formula  symmetry  theory  volume magnetization μ<sub>0M</sub> [T]  spin polarization of the density of states at the Fermi level [%]
Fe<sub>2</sub>CrGe  F-43m  r²SCAN  0.46  47
NbCo<sub>5</sub>  F-43m  r²SCAN  1.23  -51
BaCaMg  P4/nmm  r²SCAN  0.054  1
Fe<sub>5</sub>NiAl<sub>6</sub>  Cmmm  r²SCAN  0.22  11